Calculated properties

Measurements on CuGaSe2 (I-42d) find a band gap of 1.7 eV (chalcopyrite, direct). At the DFT-HSE06 level, chalcopyrite CuGaSe₂ [I4̄2d, No. 122] shows a calculated bandgap energy of 1.41 eV.
At the DFT-r2SCAN level, Ir₂BeSi (iridium beryllium silicide) [Fm3̄m, No. 225] shows an E_form of -0.69 eV/atom.